crystal	system	theory	remark	result
H-terminated Ge(110) (one H per surface Ge atom)	etch step (*Ge)(*GeH)2GeH + H2O(g) + NH3(g) → (*Ge)(*GeH)2Ge(OH) + H2(g) + NH3(g) (H2O replacing H, with NH3 as the proton's relay), cell area 1.36 nm²	r²SCAN+rVV10	its k-points omit Γ, so the gap may be too wide	bottom of the slab's unoccupied states relative to vacuum at the end of the step, with any evolved gas removed -3.01 eV
H-terminated Si(111) (one H per surface Si atom)	reaction Si-H* + BCl3 → Si-BCl2* + HCl (ligand exchange on a hydrogen-ended surface), cell area 1.15 nm²	HSE06-D3(BJ)//r²SCAN+rVV10	its k-points omit Γ, so the gap may be too wide	position of the reacted slab's lowest empty electronic state relative to E_vac after release of any product gas -3.56 eV
α-cristobalite SiO2(101) with a single-silanol density of 4.9 nm⁻²	reaction O-H* + GeCl4 → O-GeCl3* + HCl (first ligand exchange), cell area 1.63 nm²	HSE06-D3(BJ)//r²SCAN+rVV10	-	position of the reacted slab's lowest empty electronic state relative to E_vac after release of any product gas -2.62 eV
Si(001)-(2×1):H	reaction SiH3CH3(g) + H* → SiH2CH3* + H2(g) (exchange with a surface group; the two bonds swap partners) at a surface Ge atom next to Ge, cell area 2.36 nm²	HSE06-D3(BJ)//r²SCAN+rVV10	its k-points omit Γ, so the gap may be too wide	position of the reacted slab's lowest empty electronic state relative to E_vac after release of any product gas -3.08 eV
β-Si3N4(0001) with NH2 and NH coverages of 6.0 and 6.0 nm⁻²	etch step (*N)ZrF3 + HF(g) → *NH + ZrF4(g) (HF breaking the last Zr-N back bond; once the site has reacted with 2 HF; Zr in place of the reacting Si atom; the site also has a dative bond to *NH2), cell area 1.50 nm²	HSE06-D3(BJ)//r²SCAN+rVV10	-	bottom of the slab's unoccupied states relative to vacuum at the end of the step, with any evolved gas removed -0.73 eV
H-terminated 4H-SiC(000-1) (except at the reaction site)	reaction H(g) + SiH2Cl* → SiH2* + HCl(g) (abstraction by a radical) at a surface C atom, hydrogen attached to an adjacent carbon atom, in-plane cell area 0.98 nm²	HSE06-D3(BJ)//r²SCAN+rVV10	its k-points omit Γ, so the gap may be too wide	position of the reacted slab's lowest empty electronic state relative to E_vac after release of any product gas -2.38 eV